First-principles data

Calculations on the reaction Rh(CH3C(O)CHC(CH2)O)(acac)2* → Rh(acac)2* + CH3C(O)CHC(CH2)O* on Rh(111) (acac: acetylacetonate) with r2SCAN+rVV10//rev-vdW-DF2 (remark: the same calculation in rev-vdW-DF2 missed its lab check; the slab's lower magnetic state isn't used) yield an activation barrier relative to the adsorbed reactant of 1.09 eV. Calculations on splitting of Al(CH3)F2* into co-products AlF2* and CH3* on the (321) face of molybdenum with RPBE//rev-vdW-DF2 yield an activation barrier relative to the adsorbed reactant of 0.12 eV and an apparent activation energy relative to the gas-phase reactant of -1.45 eV. With optB88-vdW//rev-vdW-DF2, we obtain for the dissociation of adsorbed AlH(Me-amd) into adsorbed AlH and adsorbed Me-amd on Ru(0001) (Me-amd: N,N'-dimethylacetamidinate) (remark: the same calculation in rev-vdW-DF2 missed its lab check) an activation barrier relative to the adsorbed reactant of 0.66 eV.